Computed values

calcium manganese silicide CaMnSi in No. 139
functional: DFT (r2SCAN)
formation energy: -0.42 eV/atom

Zr₄Se₉S₃ in No. 6
functional: r2SCAN+rVV10
formation energy: -1.30 eV/atom

manganese iron antimonide Mn₃FeSb₄ in No. 12
functional: DFT (r2SCAN)
formation energy: -0.14 eV/atom

dysprosium ruthenium boride DyRuB₄ in No. 65
functional: DFT (PBE)
formation energy: -0.63 eV/atom

HfTiMn2Al2 in Imm2
functional: DFT (r2SCAN)
formation energy: -0.36 eV/atom

NaLi₃(SO₄)₂ in No. 166
functional: hybrid DFT (HSE06)
formation energy: -1.81 eV/atom

BaTeO₄ in No. 88
functional: DFT (r2SCAN)
formation energy: -1.89 eV/atom

GeSiO₄ in No. 82
functional: DFT (PBE)
formation energy: -2.17 eV/atom

KV₄C₂O₃ in No. 194
functional: DFT (r2SCAN)
formation energy: -1.49 eV/atom

CaB₂O₄ in No. 14
functional: hybrid DFT (HSE06)
formation energy: -2.80 eV/atom
measured: CaB2O4 (Pbcn): formation enthalpy -2022.1 kJ/mol (298 K)

cadmium zinc sulfide CdZnS₂ in No. 26
functional: r2SCANh
formation energy: -0.92 eV/atom

CaTi₂O₂(AsO₄)₂ in No. 43
functional: DFT (r2SCAN)
formation energy: -2.42 eV/atom